[HSE06-D3(BJ)//r2SCAN+rVV10] α-quartz SiO2(0001) slab terminated with 9.7 fluorine atoms per nm², etch step (*O)SiF3 + COF2(g) → *OCOF + SiF4(g) (COF2 breaking the last Si-O back bond; once the site has reacted with 1 HF), A_cell = 1.44 nm² (remark: one edge is a state of the slab's back): calculated initial thin-slab band gap including surface states = 7.74 eV, E_HOMO (slab, before reaction, vs. vacuum) = -10.19 eV, energy of the lowest unoccupied state of the initial slab, referenced to vacuum = -2.46 eV, calculated electronic gap of the thin product slab (surface states included, no gas-phase products present) = 7.53 eV, E_HOMO of the reacted slab (E_vac = 0, any gas product removed) = -10.04 eV, lowest unoccupied orbital energy ε_LUMO of the slab relative to E_vac (post-step, any volatile product removed) = -2.51 eV
[HSE06-D3(BJ)//r2SCAN+rVV10] H-terminated Ge(100)-(2×1) (one H per dimer atom), etch step (*Ge)2(*GeH)GeH + NH3(g) → (*Ge)(*GeH)GeH(NH2) + *GeH (NH3 breaking the Ge-Ge back bond), A_cell = 1.28 nm² (remark: its k-points omit Γ, so the gap may be too wide): calculated initial thin-slab band gap including surface states = 1.75 eV, E_HOMO (slab, before reaction, vs. vacuum) = -5.11 eV, energy of the lowest unoccupied state of the initial slab, referenced to vacuum = -3.36 eV, calculated thin-slab band gap including surface states at the transition state = 1.67 eV, calculated bandgap of the thin slab with surface states in the adsorbed-product configuration = 1.79 eV
[r2SCAN+rVV10] NH2/NH-terminated a-Si3N4 (4.3 NH2 nm⁻², 4.3 NH nm⁻²), etch step (*N)2SiF2 + HF(g) → (*N)SiF3 + *NH (HF breaking the Si-N back bond, with a neighbouring group of the surface as the proton's relay; once the site has reacted with 1 HF), central Si with r(Si–F) = 1.59, 1.61 Å and r(Si–N) = 1.73, 1.75 Å before reaction, scissile bond 1.73 Å, A_cell = 1.16 nm² (remark: its edge-sharing tetrahedra may be unusually reactive; one patch of a glass that a learned potential made; one site of one small amorphous model; the product has a lower form; the surface is metastable, as it has a lower form): calculated bandgap of the thin slab with surface states in the adsorbed-product configuration = 4.04 eV
[HSE06-D3(BJ)//r2SCAN+rVV10] Si(100)-(2×1), with one H on each dimer atom, etch step (*Si)2(*SiH)Si(NH2) + H2O(g) → (*Si)2Si(NH2)(OH) + *SiH2 (H2O breaking the Si-Si dimer bond), 1.18 nm² cell (remark: its k-points omit Γ, so the gap may be too wide): calculated initial thin-slab band gap including surface states = 2.10 eV, E_HOMO (slab, before reaction, vs. vacuum) = -5.23 eV, energy of the lowest unoccupied state of the initial slab, referenced to vacuum = -3.12 eV, calculated thin-slab band gap including surface states at the transition state = 2.12 eV, calculated bandgap of the thin slab with surface states in the adsorbed-product configuration = 2.15 eV
[HSE06-D3(BJ)//r2SCAN+rVV10] Si0.5Ge0.5(100)-2×1 with one H saturating the dangling bond of each dimer atom, etch step (*Ge)(*GeH)(*Si)SiH + H2O(g) → (*GeH)(*Si)SiH(OH) + *GeH (H2O breaking the Si-Ge back bond), reactant geometry at Si: r(Si–H) = 1.49, r(Si–Si) = 2.36, r(Si–Ge) = 2.40 and 2.45 Å, scissile bond 2.40 Å, A_cell = 1.22 nm² (remark: its k-points omit Γ, so the gap may be too wide; one random arrangement of the alloy): calculated initial thin-slab band gap including surface states = 2.07 eV, E_HOMO (slab, before reaction, vs. vacuum) = -5.26 eV, energy of the lowest unoccupied state of the initial slab, referenced to vacuum = -3.19 eV, calculated thin-slab band gap including surface states at the transition state = 1.93 eV, calculated bandgap of the thin slab with surface states in the adsorbed-product configuration = 2.18 eV